DFT results

Compound & Space group & Theory & Remark & Density [g/cm³] & Mean distance to the nearest neighbour [Å] & Lattice constant a [Å] & Lattice constant b [Å] & Lattice constant c [Å] & Β of the conventional cell [°] \\
\hline
Ba3Sr2CaF6 & C2/m, no. 12 & r2SCAN & - & 3.706 & 2.451 & 7.667 & 13.31 & 6.991 & 111.3 \\
CdPbSn2S3Se & Pm & PBEsol & - & 6.290 & 2.752 & 6.998 & 4.111 & 7.077 & 108.3 \\
Al4Ga4P3As4Sb & Pm, no. 6 & HSE06 & - & 4.123 & 2.415 & 6.935 & 4.002 & 13.28 & 100.1 \\
CrAu5 & P2/m, no. 10 & r2SCAN & not the ground state & 16.67 & 2.870 & 4.101 & 4.070 & 6.518 & 108.3 \\